Calculated properties

## monoclinic BiLaCs2Se4 in #10
WC results
volume per atom: 34.0 Å³ per atom